Simulation summary

## TaS2, Bi_S in a sheet, substituted fraction x = 1/24
HSE06 results
remark: doubtful: the cells may differ in a second way, such as a distortion that only some of them made, so their differences needn't come from the stated change
mean density of states in a window of roughly ±0.4 eV centred on E_F: 0.219 states/eV per atom

## SrPt5Sb in P-1, neutral v_Sr (18-fold site), supercell of 42 atoms
HSE06 results
mean density of states in a window of roughly ±0.4 eV centred on E_F: 0.460 states/eV per atom

## Ga3N2As in P3m1, Si_Ga (site 3 of 6), substituted fraction x = 1/18
SOGGA results
mean density of states in a window of roughly ±0.4 eV centred on E_F: 0.174 states/eV per atom

## Ti4NbAl11 in P4mm, neutral v_Ti (site 4 of 4), supercell of 64 atoms
r2SCAN+D3(BJ)-ATM results
mean density of states in a window of roughly ±0.4 eV centred on E_F: 0.382 states/eV per atom